Simulation summary

| Crystal | Symmetry | Case | Method | Result | expt. |
|---|---|---|---|---|---|
| BiRu$_{2}$AsO$_{6}$ | R3 | magnesium substitutional on arsenic, 1 in 4 | DFT-PBEsol | lattice constant a 5.574 Å; lattice constant c 12.78 Å; mean distance from the doped site to its 3 nearest neighbours 2.158 Å; change in volume per atom -0.719 % | - |
| AlB2-type hafnium diboride | P6/mmm | - | DFT-PBEsol | lattice constant a 3.130 Å; lattice constant c 3.456 Å; density 11.33 g/cm³; mean distance to the nearest neighbour 2.038 Å; mean distance from Hf to its 12 nearest neighbours 2.500 Å | a = 3.141 Å (hexagonal), density = 11.2 g/cm³ (ceramic, bulk density) |
| VCr$_{2}$O$_{6}$ | P4$_{2}$/mnm | - | DFT-PBEsol | lattice constant a 4.467 Å; lattice constant c 8.571 Å; density 4.872 g/cm³; mean distance to the nearest neighbour 1.884 Å; shortest distance between two atoms 1.877 Å | - |
| InAlO$_{2}$ | P6$_{3}$/mmc | - | DFT-PBEsol | lattice constant a 2.900 Å; lattice constant c 12.87 Å | - |
| Co$_{3}$Pd$_{2}$ | I4/mmm | - | DFT-PBEsol | lattice constant a 2.612 Å; lattice constant c 17.89 Å; density 10.60 g/cm³; mean distance to the nearest neighbour 2.517 Å; shortest distance between two atoms 2.386 Å | - |
| SnBiSbTe$_{4}$ | - | two-dimensional (2D) nanosheet | DFT-PBE | lattice constant a 4.410 Å; height between the outermost atoms 11.22 Å | - |
| Ga$_{4}$Te$_{2}$SeS | P3m1 | - | PBE+D3(BJ) | lattice constant a 3.897 Å; lattice constant c 16.13 Å | - |
| Pt$_{3}$Ni$_{4}$Ge$_{3}$Si | P3m1 | - | DFT (r2SCAN) | lattice constant a 3.900 Å | - |
| MgZnO$_{2}$ | C2/m | - | DFT-PBEsol | lattice constant a 9.957 Å; lattice constant b 3.003 Å; lattice constant c 5.187 Å; density 5.292 g/cm³; mean distance to the nearest neighbour 2.109 Å; β of the conventional cell 100.0 ° | - |
| Cd₄SSeTe₂ | R3m | Ag substituting for Cd (next to 3 Se and 1 Te), 1 out of 16 | DFT (r2SCAN) | lattice constant a 4.414 Å; lattice constant c 43.83 Å; mean distance from the doped site to its 4 nearest neighbours 2.677 Å; change in volume per atom -0.717 % | - |
| CdZnTiSe$_{4}$ | I$\bar{4}$ | antimony substitutional on cadmium, under -3% of biaxial strain in the (001) plane, 1 in 5 | DFT-PBEsol | lattice constant a 5.401 Å; lattice constant c 11.92 Å; mean distance from the doped site to its 4 nearest neighbours 2.724 Å; change in volume per atom 0.972 % | - |
| La$_{2}$TiBiO$_{6}$ | R3 | - | DFT-PBEsol | lattice constant a 5.926 Å; lattice constant c 15.48 Å | - |